Simulation summary

When RhCo<sub>2</sub>Cu<sub>2</sub>Al (Imm2) is calculated with PET-OMat-S (machine-learned potential), the lowest q = 0 optical phonon frequency ν<sub>opt</sub> (minus sign if imaginary) is -118.8 cm-1.
When Hg2Zn5Se7 (I-4m2) is calculated with vdW-DF-cx, the hole eff. mass (directional harmonic avg.) is 0.148 m0.
We ran DFT-PBEsol on Ba<sub>6</sub>ZrO<sub>8</sub> (Fm-3m) and found that its bulk modulus B<sub>0</sub> is 82 GPa.
When CoPt2Ni8 (C2/m) (+1% biaxial strain in the (010) plane) is calculated with PET-OMat-S (machine-learned potential), the average volume per atom is 12 A^3/atom.
We ran PBEsol+SOC on Fe3N8 (R-3m) (spins parallel) and found that its magnetic moment per atom is 0.3 μB/atom.
When SrCaTe<sub>4</sub> (P4/nbm) is calculated with revTPSS, the median energy of optical excitations is 3.304 eV.
When Mo<sub>5</sub>V<sub>3</sub> (Cmmm) is calculated with LAK (remark: doubtful: it includes the strain energy of another functional's geometry), the formation energy from the elements is -0.1 eV per atom.
When Co<sub>4</sub>CuAl<sub>5</sub> (R-3m) (under biaxial strain of +2% in the (0001) plane) is calculated with DFT (r2SCAN), the calculated energy band gap is 0.0 eV.
We ran DFT-PBEsol on NiPdSn<sub>2</sub>O<sub>8</sub> (Imm2) (remark: doubtful: the average over energy may be far from the value at the Fermi level itself, and can even change the other way) and found that its mean density of states in a window of roughly ±0.4 eV centred on E<sub>F</sub> is 0.418 states/eV per atom.
When W<sub>5</sub>Mo (C2/m) (under biaxial strain of +3.6% in the (100) plane) is calculated with DFT (r2SCAN), the average volume per atom is 17 A^3/atom.
When MgMnIn<sub>4</sub>Se<sub>8</sub> (R3m) is calculated with SCAN+rVV10 (remark: not the ground state), the mean density of states in a window of roughly ±0.4 eV centred on E<sub>F</sub> is 0.102 states/eV per atom, the spin polarization near the Fermi level is 88.05 % and the maximum spin magnetic moment on a single atom is 4.343 μ_B.
When HfZr2NbTe8 (P2/m) is calculated with r²SCAN+D3(BJ), the Nb-site bond length averaged over the 6 nearest neighbours is 2.834 angstrom.
We ran DFT (LDA) on β-cristobalite SiO<sub>2</sub> (I-42d) (under biaxial strain of +1.2% in the (100) plane) (remark: doubtful) and found that its hole eff. mass (directional harmonic avg.) is 9.033 m0.
When Co2NiCu3Sn2 (Pm) (+0.5% uniaxial strain along [001]) is calculated with DFT-PBEsol, the average volume per atom is 13 A^3/atom.
When Al6N2P3As (P3m1) (at 4 GPa) is calculated with MACE-MPA-0+D3(BJ) (machine-learned potential), the average volume per atom is 16 A^3/atom.
When Pb<sub>4</sub>HgTe<sub>5</sub> (I4/mmm) (under biaxial strain of -2% in the (001) plane) is calculated with DFT (r2SCAN), the out-of-plane strain ε<sub>⊥</sub> for the (001) orientation is 1.228 %.
When CeFe2Zn3 (P6/mmm) is calculated with DFT-PBEsol (remark: doubtful), the length of lattice vector a is 4.985 angstrom, the lattice parameter c is 4.244 angstrom, the volumetric mass density is 8.145 g/cc and the average nearest-neighbour interatomic distance is 2.580 angstrom.
Measurements on USb (Fm-3m) find an ordered moment of 2.73 μB (for U). We ran DFT (LDA) on NaCl-type USb and found that its mean density of states in a window of roughly ±0.2 eV centred on E<sub>F</sub> is 4.226 states/eV per atom, its mean Fermi speed is 0.842 10⁵ m/s, its spin polarization near the Fermi level is 84.71 % and its maximum spin magnetic moment on a single atom is 2.203 μ_B.
We ran r²SCAN+rVV10 on C<sub>6</sub>H<sub>12</sub>N<sub>2</sub>PdS<sub>4</sub> (P-1) (under biaxial strain of -1% in the (100) plane) and found that its average volume per atom is 11 A^3/atom.
We ran PET-MAD-S 1.6 (machine-learned potential) on Ca3Mg6BiSb2As3 (P31m) and found that its elastic constant C<sub>44</sub> is 33.22 GPa, its Poisson's ratio (Hill) is 0.223, its v<sub>L</sub> (polycrystal) is 4.581 km/s, its shear sound speed (polycrystalline) is 2.736 km/s and its elastic-constant Debye temperature T<sub>D</sub> is 304.2 K.
We ran vdW-DF2 on FeCo<sub>4</sub>Pd<sub>2</sub>Pt<sub>3</sub> (Pmm2) (under 10 GPa pressure) and found that its calculated energy band gap is 0.0 eV.
When Ni<sub>3</sub>O (P6<sub>3</sub>22) is calculated with DFT-PBEsol (remark: without LO-TO splitting), the highest-frequency Γ mode without LO–TO splitting is 426 cm-1.
We ran DFT-PBEsol on ScGaInBN<sub>4</sub> (Pm) (remark: without LO-TO splitting) and found that its highest-frequency Γ mode without LO–TO splitting is 1009 cm-1.
When Co<sub>4</sub>NiAl<sub>3</sub> (P4mm) is calculated with WC, the magnetic moment per atom is 0.6 μB/atom.
We ran DFT-PBEsol on NpAl3 (Pm-3m) (+4.5% uniaxial strain along [110]) (remark: not the ground state) and found that its lowest q = 0 optical phonon frequency ν<sub>opt</sub> (minus sign if imaginary) is 161.8 cm-1.
We ran MACE-MPA-0 (machine-learned potential) on Pb<sub>3</sub>Si (Pmma) and found that its lowest q = 0 optical phonon frequency ν<sub>opt</sub> (minus sign if imaginary) is 13.26 cm-1.
When Ta<sub>2</sub>V<sub>2</sub>Si<sub>4</sub>As<sub>3</sub>P (I4mm) is calculated with hybrid DFT (HSE06), the calculated energy band gap is 0.0 eV.
When Ba<sub>2</sub>CdS<sub>3</sub> (Pnma) (+5.4% [100]/[001] shear strain) is calculated with HSE06@PBE, the calculated minimum vertical band gap is 2.992 eV.
We ran SevenNet-l3i5 (machine-learned potential) on Au<sub>5</sub>Al (P4/mmm) (under biaxial strain of -0.8% in the (001) plane) and found that its average volume per atom is 18 A^3/atom.
We ran vdW-DF on SbGaO<sub>3</sub> (P4mm) and found that its effective mass of electrons is 0.38 m0.
We ran PBE0 on K<sub>4</sub>CdZnSn<sub>2</sub> (C2/m) (ordering with C2/m symmetry, 33% of pairs unlike) (remark: doubtful: it includes the strain energy of another functional's geometry) and found that its E<sub>rel</sub> (reference: C2/m ordering, 100% unlike pairs) is -2.577 meV/atom.
When GaAl<sub>2</sub>Te<sub>3</sub> (C2/m) is calculated with SevenNet-0+D3(BJ) (machine-learned potential), the bulk modulus B<sub>0</sub> is 18 GPa.